Computed values

## Er2Ti2O7 in Fd-3m
HSE06 results
remark: 4f moments left out
net spin moment: 0.00 μB/atom